First-principles data

Compound	Symmetry	System	Method	Remark	Result
GeSi$_{7}$C$_{7}$Sn	P3m1, no. 156	-	r²SCAN	-	density of states within about 0.4 eV of the Fermi energy 0.121 states/eV per atom
MoCoPt$_{14}$	P4/mmm, no. 123	neutral Co$_\text{Pt}$ (site 2 of 5), 32-atom simulation cell	optPBE-vdW	-	density of states within about 0.4 eV of the Fermi energy 1.280 states/eV per atom; degree of spin polarisation around E$_{F}$ -16.09 %; net spin magnetic moment per cell 9.11 μB; largest atomic spin magnetic moment 2.027 μB
CuAl$_{7}$	P4/mmm, no. 123	neutral Cu$_\text{Al}$ (site 4 of 4), 32-atom simulation cell	SG4	-	density of states within about 0.4 eV of the Fermi energy 0.363 states/eV per atom
CaPd$_{2}$P$_{2}$	P2/m, no. 10	neutral V$_\text{Ca}$, 30-atom simulation cell	optB88-vdW	-	density of states within about 0.4 eV of the Fermi energy 0.396 states/eV per atom
TaNbWAl$_{9}$	Fmm2, no. 42	Cd$_\text{Al}$ (next to 8 Al, 2 Nb, 1 Ta and 1 W), site fraction 1/27	r2SCAN-L	-	density of states within about 0.4 eV of the Fermi energy 0.267 states/eV per atom
TaNi$_{6}$Zn	P4/mmm, no. 123	-	r2SCAN+rVV10	-	density of states within about 0.4 eV of the Fermi energy 0.746 states/eV per atom
NbWMoS$_{6}$	P3m1, no. 156	-	GFN1-xTB (tight binding)	doubtful: it relaxed to a cell whose proportions differ from the given one's by over 8%	density of states within about 0.4 eV of the Fermi energy 0.337 states/eV per atom
copper germanium telluride (Cu$_{2}$GeTe$_{3}$)	Imm2, no. 44	Cd$_\text{Cu}$, with 25% cadmium	LDA	-	density of states within about 0.4 eV of the Fermi energy 0.247 states/eV per atom
YRhGa	Pnma, no. 62	neutral V$_\text{Ga}$, 24-atom simulation cell	PBEsol	-	density of states within about 0.4 eV of the Fermi energy 0.599 states/eV per atom
TiMo7	P2/m	neutral Mo vacancy (site 1 of 4), 32-atom cell	PBEsol	-	density of states within about 0.4 eV of the Fermi energy 0.716 states/eV per atom
Ti$_{2}$VGe$_{6}$	C222, no. 21	-	LDA	-	density of states within about 0.4 eV of the Fermi energy 0.432 states/eV per atom
Pu$_{2}$Pt$_{2}$In	P4/mbm, no. 127	Cd$_\text{In}$, site fraction 1/6	PBEsol	not the ground state	density of states within about 0.4 eV of the Fermi energy 2.710 states/eV per atom; degree of spin polarisation around E$_{F}$ 79.51 %; net spin magnetic moment per cell 62.41 μB; largest atomic spin magnetic moment 4.718 μB
HfPt2Ni	P4/mmm	-	WC	-	density of states within about 0.4 eV of the Fermi energy 0.290 states/eV per atom
Ir$_{7}$Al	Fm$\bar{3}$m, no. 225	neutral V$_\text{Al}$, 32-atom simulation cell	HSE06	doubtful	density of states within about 0.4 eV of the Fermi energy 0.517 states/eV per atom
Mg$_{9}$LaY$_{2}$	C2/m, no. 12	neutral V$_\text{Mg}$ (site 1 of 3), 36-atom simulation cell	OFR2	-	density of states within about 0.4 eV of the Fermi energy 0.917 states/eV per atom
Ba2AuN2	P-1, no. 2	-	r²SCAN	-	density of states within about 0.4 eV of the Fermi energy 0.511 states/eV per atom